α-cristobalite SiO2(101) with 4.9 single silanols per nm², band of the symmetric Si-C stretch of CH3 bonded to Si (mixed with the symmetric Si-O stretch of O bonded to two Si; motion of the slab's own bonds; one mode per cell) at the reacting site after the step O-H* + SiMe3Cl → O-SiMe2Cl* + CH4, 1.6 nm² cell / r²SCAN+rVV10 (remark: the product may have lower forms; less sure, as it couples to atoms that were held) / band composition (share of the assigned motion): 47 %
clean Mo(110), band of the skeletal bend at CH bonded to two C and two Mo (mixed with the skeletal bend at CH bonded to two C and Mo; the lower in wavenumber of 2 such; one mode per cell) at the reacting site after the step C5H5* → C5H4* + H* (earlier: Cp is adsorbed alone), A_cell = 1.1 nm² / r²SCAN+rVV10 (remark: the product may have lower forms) / band composition (share of the assigned motion): 41 %